Compound  Symmetry  Functional  Bulk modulus [GPa]
CaMg<sub>2</sub>BN<sub>3</sub>  I4/mmm  PET-OMAD-S (machine-learned potential)  103
Pt<sub>5</sub>Cu  P-62m  MACE-MPA-0 (machine-learned potential)  209